First-principles data

[r²SCAN+rVV10] fluorinated rutile-type SnO₂(110) with 4.7 F/nm² in on-top sites and 4.7 F/nm² in bridge sites, surface F atom (bonded to Sn, and to Mo of the adsorbate; level with the adsorbate-free surface's top heavy atom) beside reacted MoO2Cl2 (turned into Cl2FMoO2 (with F from the slab, on F and Sn)), coverage 0.78 per nm² (remark: other products may be lower): F–Sn bond length = 1.93 Å, distance from surface F to the bonded Mo atom of the adsorbate = 2.51 Å